crystal; case; functional; remark; result
amorphous In-Ga oxide (In:Ga = 1:5); "Ga atom (bonded to 4 O; 3.84 Å from the defect) at interstitial H (charge +1; as a hydroxyl; nearest metals Ga at 2.4 Å, In at 2.6 Å, Ga at 2.7 Å, Ga at 2.9 Å and Ga at 3.0 Å)"; LAK on r²SCAN geometries; "such values missed their lab check; a learned potential made the glass"; quadrupole interaction constant C_Q of the ⁷¹Ga nucleus 11.5 MHz
a-In–Ga–Zn–O with cation ratio In:Ga:Zn = 1:2:1; "Ga atom (bonded to 5 O; 3.66 Å from the defect) at an O vacancy (charge 0; the missing O was bonded to 2 In, 1 Ga and 1 Zn; nearest metals Zn at 1.7 Å, In at 2.1 Å, In at 2.1 Å, Ga at 2.5 Å and In at 3.3 Å)"; LAK on r²SCAN geometries; "such values missed their lab check; a learned potential made the glass; the sign means little, as η is near 1"; quadrupole interaction constant C_Q of the ⁷¹Ga nucleus 13.5 MHz
a-In–Ga–Zn–O with cation ratio In:Ga:Zn = 1:4:1; "Ga atom (bonded to 4 O; 3.84 Å from the defect) at an O vacancy holding one H (charge +1; as H on metal; the missing O was bonded to 1 In, 2 Ga and 1 Zn; nearest metals Ga at 1.8 Å, Zn at 2.1 Å, Ga at 2.3 Å, In at 2.4 Å and Ga at 3.5 Å)"; r²SCAN; "such values missed their lab check; a learned potential made the glass; the sign means little, as η is near 1"; "quadrupole interaction constant C_Q of the ⁷¹Ga nucleus 18.8 MHz; asymmetry parameter η of the electric field gradient tensor 0.95"
amorphous oxide of In and Ga in the atomic ratio 1:2; "Ga atom (bonded to 4 O; 3.97 Å from the defect) at an O vacancy (charge 0; the missing O was bonded to 2 In and 1 Ga; nearest metals Ga at 1.6 Å, In at 1.7 Å, In at 2.7 Å, In at 2.9 Å and Ga at 3.4 Å)"; LAK on r²SCAN geometries; "such values missed their lab check; a learned potential made the glass"; quadrupole interaction constant C_Q of the ⁷¹Ga nucleus 13.4 MHz
amorphous oxide of Ga and Zn in the atomic ratio 5:1; "Ga atom (neighbours O at 1.83, 1.84, 1.86 and 1.87 Å; nearest metal Ga at 2.88 Å; 2.1 Å from the defect) at an O vacancy (charge +2; the missing O was bonded to 4 Ga; nearest metals Ga at 2.0 Å, Ga at 2.1 Å, Ga at 2.3 Å, Ga at 2.4 Å and Ga at 3.6 Å)"; HSE06 on r²SCAN geometries; "such values missed their lab check; a learned potential made the glass"; "quadrupole interaction constant C_Q of the ⁷¹Ga nucleus 15.9 MHz; asymmetry parameter η of the electric field gradient tensor 0.73"
amorphous oxide of In and Ga in the atomic ratio 1:1; Ga atom (bonded to 4 O at 1.84 to 1.92 Å), pristine structure from quench run 7; r²SCAN; "such values missed their lab check; a learned potential made the glass"; "quadrupole interaction constant C_Q of the ⁷¹Ga nucleus -20.4 MHz; asymmetry parameter η of the electric field gradient tensor 0.81"
amorphous oxide of Ga and Zn in the atomic ratio 1:2; "Ga atom (bonded to 4 O; 3.98 Å from the defect) at interstitial H (charge -1; as a hydroxyl; nearest metals Ga at 2.5 Å, Zn at 2.6 Å, Ga at 2.7 Å, Zn at 2.7 Å and Zn at 2.7 Å)"; r²SCAN; "such values missed their lab check; a learned potential made the glass; metals trap two of the electrons, and in HSE06 such forms are almost never as stable as charge +1"; "quadrupole interaction constant C_Q of the ⁷¹Ga nucleus -12.0 MHz; asymmetry parameter η of the electric field gradient tensor 0.62"
Ga2O3 in the amorphous phase; "Ga atom (bonded to 4 O; 2.89 Å from the defect) at interstitial H (charge -1; as H on metal; nearest metals Ga at 1.6 Å, Ga at 2.0 Å, Ga at 2.7 Å, Ga at 2.9 Å and Ga at 2.9 Å)"; r²SCAN; "such values missed their lab check; a learned potential made the glass; usually not the lowest form at this charge"; "quadrupole interaction constant C_Q of the ⁷¹Ga nucleus -17.0 MHz; asymmetry parameter η of the electric field gradient tensor 0.70"
amorphous oxide of Ga and Zn in the atomic ratio 2:1; "Ga atom (bonded to 4 O; 2.56 Å from the defect) at interstitial H (charge +1; as a hydroxyl; nearest metals Ga at 2.5 Å, Ga at 2.6 Å, Ga at 2.7 Å, Zn at 2.9 Å and Ga at 2.9 Å)"; LAK on r²SCAN geometries; "such values missed their lab check; a learned potential made the glass; includes a lasting rearrangement of the glass"; quadrupole interaction constant C_Q of the ⁷¹Ga nucleus 19.2 MHz
amorphous In-Ga-Zn oxide (In:Ga:Zn = 2:3:1); "Ga atom (with a share of the trapped electrons; neighbours O at 1.88, 1.90 and 2.02 Å; nearest metal Ga at 2.44 Å; 1.7 Å from the defect) at an O vacancy (charge 0; the missing O was bonded to 2 Ga and 1 Zn; nearest metals Ga at 1.6 Å, Ga at 1.7 Å, Zn at 2.7 Å, Ga at 3.4 Å and Zn at 3.5 Å)"; HSE06 on r²SCAN geometries; "such values missed their lab check; a learned potential made the glass"; "quadrupole interaction constant C_Q of the ⁷¹Ga nucleus 29.9 MHz; asymmetry parameter η of the electric field gradient tensor 0.45"
amorphous oxide of Ga and Zn in the atomic ratio 1:1; "Ga atom (bonded to 4 O; 3.90 Å from the defect) at interstitial H (charge -1; as H on metal; nearest metals Zn at 1.6 Å, Ga at 1.8 Å, Zn at 2.4 Å, Ga at 3.0 Å and Zn at 3.1 Å)"; HSE06 on r²SCAN geometries; "such values missed their lab check; a learned potential made the glass; usually not the lowest form at this charge"; quadrupole interaction constant C_Q of the ⁷¹Ga nucleus 10.0 MHz
a-In–Ga–Zn–O with cation ratio In:Ga:Zn = 10:1:1; "Ga atom (bonded to 4 O; 3.66 Å from the defect) at interstitial H (charge -1; as a hydroxyl; nearest metals In at 2.5 Å, In at 2.6 Å, In at 2.7 Å, In at 2.7 Å and In at 3.0 Å)"; r²SCAN; "such values missed their lab check; a learned potential made the glass; it may ionize in a larger cell; metals trap two of the electrons, and in HSE06 such forms are almost never as stable as charge +1; includes a lasting rearrangement of the glass"; "quadrupole interaction constant C_Q of the ⁷¹Ga nucleus 14.8 MHz; asymmetry parameter η of the electric field gradient tensor 0.09"
non-crystalline InGaZnO4 formed by cooling at 3 kelvin per picosecond; Ga atom (bonded to 4 O at 1.81 to 1.96 Å), pristine structure from quench run 6; r²SCAN; "such values missed their lab check; a learned potential made the glass"; "quadrupole interaction constant C_Q of the ⁷¹Ga nucleus -25.9 MHz; asymmetry parameter η of the electric field gradient tensor 0.46"
amorphous oxide of In and Ga in the atomic ratio 2:1; Ga atom (bonded to 5 O at 1.84 to 2.05 Å), pristine structure from quench run 8; r²SCAN; "such values missed their lab check; a learned potential made the glass"; "quadrupole interaction constant C_Q of the ⁷¹Ga nucleus -10.9 MHz; asymmetry parameter η of the electric field gradient tensor 0.65"